First-principles data

formula  symmetry  case  functional  result
Sr3MnN3  P63/m, hexagonal  (0001) surface, 13.0-Å-thick slab  PBEsol+DMFT  maximum PM-phase persistent d-shell moment 1.960 Bohr magnetons; max. instantaneous d moment 2.426 Bohr magnetons
Cr3N2  -  (0001) surface slab, roughly 7 angstroms thick  PBEsol+DMFT  maximum PM-phase persistent d-shell moment 0.577 Bohr magnetons; max. instantaneous d moment 2.081 Bohr magnetons; ratio of the quasiparticle effective mass to the band mass 1.613
MnRuFeAl  R3m, rhombohedral  neutral vacant Mn site, supercell size: 32 atoms  PBEsol+DMFT  maximum PM-phase persistent d-shell moment 2.650 Bohr magnetons; max. instantaneous d moment 3.025 Bohr magnetons
BaCoTe2O8  C2/m, monoclinic  (1 0 0) surface, 4.2-Å-thick slab  PBEsol+DMFT  maximum PM-phase persistent d-shell moment 0.688 Bohr magnetons; max. instantaneous d moment 1.597 Bohr magnetons
TiCr6P4  P-6m2, hexagonal  neutral H interstitial, supercell size: 33 atoms  PBEsol+DMFT  maximum PM-phase persistent d-shell moment 0.702 Bohr magnetons; max. instantaneous d moment 2.051 Bohr magnetons
Mn2B (dimanganese boride)  I4/mcm, tetragonal  O substitutional on B, doped with 25% oxygen  PBEsol+DMFT  maximum PM-phase persistent d-shell moment 0.620 Bohr magnetons; max. instantaneous d moment 2.123 Bohr magnetons
PtNiCu3  Imm2  -  PBEsol+DMFT  maximum PM-phase persistent d-shell moment 0.287 Bohr magnetons; max. instantaneous d moment 0.991 Bohr magnetons; ratio of the quasiparticle effective mass to the band mass 1.560
TiVO4  Pmc21, orthorhombic  -  PBEsol+DMFT  maximum PM-phase persistent d-shell moment 0.944 Bohr magnetons; max. instantaneous d moment 1.581 Bohr magnetons